Simulation summary

## gas-phase formation of Rh(CH2CHCH2)2(SiCl3) and SiCl3CH2CHCH2 from Rh(CH2CHCH2)3 and Si2Cl6 by silylation
transition-state theory with Eckart tunneling on ωB97M-V//ωB97X-D3(BJ) results
remark: not checked against measurements; part of the path wasn't followed, so the barrier may be higher
base-10 logarithm of the high-pressure-limit probability of reaction per collision at 100 °C: -22.0
base-10 logarithm of the high-pressure-limit probability of reaction per collision at 200 °C: -18.8
base-10 logarithm of the high-pressure-limit probability of reaction per collision at 300 °C: -16.7
base-10 logarithm of the high-pressure-limit probability of reaction per collision at 400 °C: -15.2

## an O vacancy in amorphous In-Zn oxide (In:Zn = 1:1), mean over 3 sites with 1 In + 3 Zn around the O site, Fermi level at the conduction band minimum, against ½O2
hybrid DFT (HSE06) results
remark: a learned potential made the glass; not checked against measurements
energy required to form the defect in charge state +2: 2.84 eV